{"compound": "a-SiO₂ (4.1 OH/nm²)", "system": "reaction O-H* + HfCp(NMe2)3 → O-Hf(C5H5)(NMe2)2* + HNMe2 (HfCp(NMe2)3 = (cyclopentadienyl)tris(dimethylamido)hafnium) at a full inhibitor layer of benzotriazole (bound by benzotriazole + OH* → C6H4N3* + H2O; 2.1 per nm²), less one molecule per cell,, in-plane cell area 1.45 nm², pressure of the gas 10 Pa", "method": "transition-state theory on HSE06-D3(BJ)//r2SCAN+rVV10", "remark": "not checked against measurements; from a constrained structure, not a true saddle; one patch of a glass that a learned potential made; the reference layer relaxed to a lower form; the slab has a lower form; with estimated vibrations", "Arrhenius activation energy of the reaction from the adsorbed state (250 °C) [eV]": 0.11, "log10 of the rate constant of the reaction from the adsorbed state in s⁻¹ (250 °C)": 9.1, "log10 of the reverse rate constant in s⁻¹ (250 °C)": 6.8, "log10 of the reaction probability per collision (250 °C)": -1.3}